Calculated properties

Task: estimate the LDA result for InLa2Ge2 [P4/mbm].
Answer: density of states N(E) averaged over approximately E_F ± 0.4 eV 0.448 states/eV per atom

Task: estimate the PBEsol result for Mn6BSi2 [P-62m].
Answer: ΔE_f -0.4 eV/atom

Q: What does MACE-MPA-0 (machine-learned potential) give for a neutral In vacancy (site 1 of 2) in Y2In3Al3N8 [P-4] (32-atom cell, from the pure elements)?
A: The defect formation energy is 3.5 eV.

Q: What does PET-MAD-S 1.6 (machine-learned potential) give for the AuPt(100) surface [Cmmm] (8.3-Å-thick slab)?
A: The surface energy per unit area is 1.9 J/m².